{"compound": "InSb-IV", "space_group": "Cmcm", "system": "W substituting for In (site 1 of 2), 1 in 12", "method": "MS-PBEl", "remark": "doubtful: it includes the strain energy of another functional's geometry", "substitution energy E_sub [eV]": 2.30}
{"compound": "HCdOF", "system": "(010) film, about 11 Å thick (on the ordered crystal's own axes), with Br for the outermost F", "method": "PBEsol+D3(BJ)", "calculated E_gap [eV]": 1.25}
{"compound": "Hf₂ZrAgN (hafnium zirconium silver nitride)", "space_group": "P4/mmm", "system": "neutral silver vacancy, supercell size: 30 atoms", "method": "r2SCAN+SOC", "mean density of states in a window of roughly ±0.4 eV centred on EF [states/eV per atom]": 0.721}
{"compound": "W-Mo-Cr compound WMoCr", "space_group": "P4/nmm", "system": "(100)-oriented surface, 9.1 Å slab", "method": "HSE06", "calculated E_gap [eV]": 0.00}